[DFT (r2SCAN)] cubic Y2O3, substitutional Cl impurity at the O site: transition level above valence band (+1/0) = 4.10 eV, transition level above valence band (0/-1) = 4.37 eV
[PBE0] HfSiO4 (I41/amd), F on O's site next to a vacancy of Si (remark: the host may rearrange around F_O–v_Si(0); F_O–v_Si can rearrange into a lower defect; v_Si can rearrange into a lower defect): binding energy (positive if they attract) (F_O(+1) + v_Si(-1) → F_O–v_Si(0)) = 2.67 eV
[r2SCAN+rVV10 with HSE06 band edges] MgCd3Te4 (Amm2), Te vacancy, site 2b at 0.5 0 0.62, in the growth that favours it most (remark: further charges may be stable): formation energy with Fermi level in mid gap = 1.83 eV
[hybrid DFT (HSE06)] monoclinic ZrO2 (P21/c), La on Zr's site next to a vacancy of O (remark: the host may rearrange around La_Zr(+2)): binding energy (positive if they attract) (Fermi level at the host's own trapped hole's level) = 0.28 eV
[DFT (r2SCAN)] TbRuB2 (Pnma), (100) surface, ending in Ru over 2 B: work function = 4.04 eV
[hybrid DFT (HSE06)] Be2Ge2AsP3 (C2, #5), Ge vacancy (remark: further charges may be stable): transition level above valence band (+1/0) = 0.25 eV, transition level below conduction band (+1/0) = 1.23 eV
[hybrid DFT (HSE06)] La3MnGaS7 (P63, #173), (11-20) slab, La-terminated, with LaS2 beneath, from the bulk band edges: ionization energy = 4.58 eV
[DFT (r2SCAN)] Mo0.733W0.267B (Cmcm), random alloy: formation energy = -0.48 eV per atom
[DFT (r2SCAN)] CaAl2As2O7 (R32, #155), (0001) slab, terminated by half a layer of Ca, with 3 O beneath: outer atoms move out from slab middle (Ca) = -0.86 Å
[r2SCAN with HSE06 band edges] Cu2HfTe3 (C2/m, #12), substitutional Nb impurity at the Hf site: zero phonon line (electron capture at charge +1) = 0.39 eV, relaxation energy (electron capture at charge +1) = 0.09 eV, emission peak if radiative (electron capture at charge +1) = 0.30 eV, emission width at 300 K (electron capture at charge +1) = 0.16 eV
[r2SCAN+rVV10] Mo0.5Nb0.5Se2 (P63/mmc, #194), chemically disordered alloy: mixing energy = 12.5 meV/atom, interaction parameter = 0.150 eV per shared site, net spin moment = 0.06 μB/atom, density = 6.51 g/cm³, volume above Vegard's law = -0.7 %
[DFT (r2SCAN)] V3Co (Pm-3n, #223), (100) slab, V2Co-terminated, with V beneath: work function = 4.62 eV
[r2SCAN+rVV10] Ag2InGaSe4 (I-4, #82), (110) slab, AgGaSe2-terminated, with Se beneath, from the bulk band edges: ionization energy = 5.69 eV
[r2SCAN+rVV10] C5H4N2O4Zn (P21/c, #14): layer thickness between outermost nuclei = 7.38 Å, layer spacing in the crystal = 8.35 Å, shortest contact between layers = 1.76 Å
[r2SCAN+rVV10 with HSE06 band edges] Hg2BeTe3 (Cmc21, #36), substitutional Gd impurity at the Hg site (remark: 4f levels left out): transition level above valence band (+1/0) = 1.21 eV, transition level below conduction band (+1/0) = 0.01 eV
[DFT (r2SCAN)] Hf2Zn (I4/mmm, #139), neutral Zn vacancy, Zn-rich chemical potentials: unrelaxed formation energy = 1.77 eV
[r2SCAN+rVV10] Ge2Sb2Se5 (P-3m1, #164), (01-13) slab, GeSbSe2-terminated, with Se beneath: tensile surface stress averaged over directions = -0.2 N/m
[r2SCAN+rVV10 with HSE06 band edges] ordered Hg0.5Zn0.5Te (P-4m2, #115), interstitial Te, growth conditions most conducive to defect formation: formation energy with Fermi level in mid gap = 1.85 eV
[r2SCAN with HSE06 band edges] ordered GaSb0.125As0.875 (F-43m, #216), interstitial Sb: unpaired electrons (charge +1) = 0.00, unpaired electrons (charge 0) = 1
[r2SCAN with HSE06 band edges] ZnO (P63mc, #186), interstitial O: transition level above valence band (+1/0) = 0.87 eV, transition level below conduction band (+1/0) = 1.56 eV
[r2SCAN with HSE06 band edges] Cu2CdSiTe2S2 (Fmm2, #42), substitutional In impurity at the Cd site: emission width at 300 K (hole capture at charge 0) = 0.34 eV
[hybrid DFT (HSE06)] diamond cubic Si, In–Au complex (In_Si–Au_Si): net spin moment (charge +1) = 1 μB, net spin moment (charge -1) = 1 μB, net spin moment (charge -2) = 0 μB
[DFT (r2SCAN)] AgSc(SO4)2 (C2/m, #12), (110) slab, O-terminated, with S and O beneath, from the bulk band edges: electron affinity = 5.16 eV
[r2SCAN with HSE06 band edges] Zn2GeSiN4 (P21, #4), substitutional Co impurity at the Zn site, 2a site (0.08, 0, 0.37), in equilibrium with the host's decomposition products: formation energy with Fermi level at valence band top (charge +3) = 0.87 eV, formation energy with Fermi level at valence band top (charge +2) = 0.66 eV, formation energy with Fermi level at valence band top (charge +1) = 0.54 eV, formation energy with Fermi level at valence band top (charge 0) = 1.71 eV, formation energy with Fermi level at valence band top (charge -1) = 5.73 eV